- CaCo2Si2N (space group I4/mmm): r2SCAN meta-GGA absorption of a small sphere in water (400 to 700 nm) 17 μm²/μm³, absorption of a small sphere in water (700 to 1350 nm) 8.6 μm²/μm³
- K2LiMnCl6 (space group P-3m1): r²SCAN+U+rVV10 absorption of a small sphere in water (400 to 700 nm) 2.6 μm²/μm³, absorption of a small sphere in water (700 to 1350 nm) 5.9 μm²/μm³
- Sc₃CS₂ (space group Immm, #71): r2SCAN meta-GGA absorption of a small sphere in water (400 to 700 nm) 11 μm²/μm³, absorption of a small sphere in water (700 to 1350 nm) 17 μm²/μm³
- ZnIrMnV (space group F-43m, #216): r2SCAN meta-GGA absorption of a small sphere in water (400 to 700 nm) 11 μm²/μm³, absorption of a small sphere in water (700 to 1350 nm) 7.0 μm²/μm³
- Ti3Mn (space group P4/mmm): r2SCAN meta-GGA absorption of a small sphere in water (400 to 700 nm) 9.5 μm²/μm³, absorption of a small sphere in water (700 to 1350 nm) 5.5 μm²/μm³
- Ru₅Zr₄Y (space group P4/mmm, #123): r2SCAN meta-GGA absorption of a small sphere in water (400 to 700 nm) 11 μm²/μm³, absorption of a small sphere in water (700 to 1350 nm) 4.4 μm²/μm³
- CuPdNbTi (space group P4mm, #99): r2SCAN meta-GGA absorption of a small sphere in water (400 to 700 nm) 12 μm²/μm³, absorption of a small sphere in water (700 to 1350 nm) 3.3 μm²/μm³
- ZrPd2Ag (space group Pmmn): r2SCAN meta-GGA absorption of a small sphere in water (400 to 700 nm) 12 μm²/μm³, absorption of a small sphere in water (700 to 1350 nm) 6.9 μm²/μm³
- FeHfSb (space group F-43m, #216): r2SCAN meta-GGA absorption of a small sphere in water (400 to 700 nm) 7.1 μm²/μm³, absorption of a small sphere in water (700 to 1350 nm) 4.0 μm²/μm³
- Ag₂ScY (space group P4/mmm, #123): r2SCAN meta-GGA absorption of a small sphere in water (400 to 700 nm) 30 μm²/μm³, absorption of a small sphere in water (700 to 1350 nm) 8.8 μm²/μm³
- MgNi2In (space group P63/mmc): r2SCAN meta-GGA absorption of a small sphere in water (400 to 700 nm) 22 μm²/μm³, absorption of a small sphere in water (700 to 1350 nm) 6.4 μm²/μm³
- AlAu₁₁Ba (space group C2/m, #12): r2SCAN meta-GGA absorption of a small sphere in water (400 to 700 nm) 25 μm²/μm³, absorption of a small sphere in water (700 to 1350 nm) 3.7 μm²/μm³
- PdAg₂GeSe₄ (space group I-4, #82): r²SCAN+rVV10 absorption of a small sphere in water (400 to 700 nm) 17 μm²/μm³, absorption of a small sphere in water (700 to 1350 nm) 17 μm²/μm³
- CuTiSi₂ (space group I4/mmm, #139): r2SCAN meta-GGA absorption of a small sphere in water (400 to 700 nm) 12 μm²/μm³, absorption of a small sphere in water (700 to 1350 nm) 3.9 μm²/μm³
- BaNbS3 (space group Pm-3m): r2SCAN meta-GGA absorption of a small sphere in water (400 to 700 nm) 9.6 μm²/μm³, absorption of a small sphere in water (700 to 1350 nm) 17 μm²/μm³
- EuNi2Ge2 (space group I4/mmm): r2SCAN meta-GGA absorption of a small sphere in water (400 to 700 nm) 22 μm²/μm³, absorption of a small sphere in water (700 to 1350 nm) 8.9 μm²/μm³
- Pt₅Ba₂B₄ (space group C2/m, #12): r2SCAN meta-GGA absorption of a small sphere in water (400 to 700 nm) 16 μm²/μm³, absorption of a small sphere in water (700 to 1350 nm) 7.1 μm²/μm³
- RuNiLa₂ (space group Amm2, #38): r2SCAN meta-GGA absorption of a small sphere in water (400 to 700 nm) 12 μm²/μm³, absorption of a small sphere in water (700 to 1350 nm) 3.3 μm²/μm³
- ScZrCuZn (space group F-43m): r2SCAN meta-GGA absorption of a small sphere in water (400 to 700 nm) 20 μm²/μm³, absorption of a small sphere in water (700 to 1350 nm) 7.3 μm²/μm³
- CuHf₂LaP₄ (space group Cmcm, #63): r2SCAN meta-GGA absorption of a small sphere in water (400 to 700 nm) 11 μm²/μm³, absorption of a small sphere in water (700 to 1350 nm) 3.3 μm²/μm³
- Pt₂PdMgB (space group P4/mmm, #123): r2SCAN meta-GGA absorption of a small sphere in water (400 to 700 nm) 19 μm²/μm³, absorption of a small sphere in water (700 to 1350 nm) 5.9 μm²/μm³
- Ru₅TiSc₄ (space group P4/mmm, #123): r2SCAN meta-GGA absorption of a small sphere in water (400 to 700 nm) 12 μm²/μm³, absorption of a small sphere in water (700 to 1350 nm) 8.9 μm²/μm³
- Al₃Au₄MgY₂ (space group P-4m2, #115): r2SCAN meta-GGA absorption of a small sphere in water (400 to 700 nm) 26 μm²/μm³, absorption of a small sphere in water (700 to 1350 nm) 4.9 μm²/μm³
- AlGaRh₄Ni₂ (space group P4/mmm, #123): r2SCAN meta-GGA absorption of a small sphere in water (400 to 700 nm) 13 μm²/μm³, absorption of a small sphere in water (700 to 1350 nm) 3.1 μm²/μm³